Computed values

When Ti4TaFe (C2/m) is calculated with r2SCAN meta-GGA, the resistivity times mean free path along worst axis is 22.0 ×10⁻¹⁶ Ω m² and the spin polarisation of current is 20 %.

We ran r2SCAN meta-GGA on AlGaAu3Ba (Cmcm, orthorhombic) and found that its resistivity times mean free path along worst axis is 23.5 ×10⁻¹⁶ Ω m².

We ran r2SCAN meta-GGA on Pd2PrO4 (I41/a, tetragonal) and found that its resistivity times mean free path along worst axis is 178 ×10⁻¹⁶ Ω m² and its spin polarisation of current is 10 %.

When TaSe4 (P4/mcc, tetragonal) is calculated with r2SCAN meta-GGA, the resistivity times mean free path along worst axis is 59.8 ×10⁻¹⁶ Ω m².